DFT results

When NbPt5 (space group P2/m) is calculated with optPBE-vdW, the average DOS within approximately ±0.4 eV of the Fermi level is 0.823 states/eV per atom.
We ran r2SCAN+SOC on Hf3Sc2Zn (space group P4/mmm) and found that its average DOS within approximately ±0.2 eV of the Fermi level is 0.996 states/eV per atom.
When NaCd2GaSe3S (space group Cm) is calculated with PET-MAD-S 1.6 (machine-learned potential), the S-wave velocity of the polycrystalline material is 1.694 km/s and the Debye temperature (elastic) is 189.7 K.
When CaAu2Te2 (space group P-3m1) is calculated with rev-vdW-DF2, the VRH shear modulus G is 13.93 GPa, the polycrystalline Young's modulus (Hill) is 37.22 GPa, the elastic constant C11 is 105.0 GPa, the elastic constant C12 is 62.07 GPa, the elastic constant C13 is 19.40 GPa and the elastic constant C33 is 27.80 GPa.
When TaPtGe (space group P21/m) is calculated with PET-OMat-S (machine-learned potential), the bulk modulus B is 167 GPa.
When infinite-layer SrCuO2 (+2.25% axial strain in the [100] direction) is calculated with PET-OMAD-S (machine-learned potential), the mean atomic volume is 13.0 A^3/atom.
When YSeI (space group Pmmn) is calculated with LDA, the mean atomic volume is 32.8 A^3/atom.
When HfTiPdCu (space group P4mm) is calculated with PBEsol, the ΔHf is -0.39 eV/atom.
We ran MS1 on ZnNbF6 (space group P312) (pressurized to 5 GPa) and found that its calculated VBM–CBM gap is 0.00 eV.
We ran r2SCAN on LiScSe2 (space group P-3m1) and found that its average electron effective mass is 0.64 m_e.
When CaRuO4 (space group I41/a) (-1% (001) biaxial strain) is calculated with HSE06, the calculated Eg^dir is 2.185 eV, the highest spin magnetic moment among all atomic sites is 0.949 μ_B, the E(ε) − E(0) is 1.379 meV per atom and the avg. in-plane stress (+ = tension) is -1.724 GPa.
We ran r2SCAN on Mg2ZrSO3 (space group Cm) and found that its density ρ is 3.495 g cm⁻³, its average distance from each atom to its closest neighbor is 2.048 Å, its lattice constant a is 11.97 Å, its b lattice parameter is 3.387 Å, its lattice constant c is 5.217 Å and its conventional unit cell angle β is 98.92 degrees.